Calculated properties

Crystal; Case; Functional; Remark; Hf–Si separation at the saddle point for the bond that forms [Å]; N–Si separation at the saddle point for the bond that forms [Å]; Hf–N separation at the saddle point for the bond that breaks [Å]; Si-Si distance at the transition state, for a bond that the reaction breaks [Å]; Minimum possible magnitude of the transition state's imaginary frequency [cm⁻¹]
2×1-reconstructed Si(100) with both atoms of each dimer terminated by one Cl apiece; "reaction Hf(NEtMe)4 → Hf(NEtMe)3* + NEtMe* (opening one of the surface's Si-Si bonds; Hf(NEtMe)4 = tetrakis(ethylmethylamido)hafnium), 1.18 nm² cell"; r2SCAN+rVV10; crowded by its periodic images; 3.28; 1.78; 2.89; 3.52; 48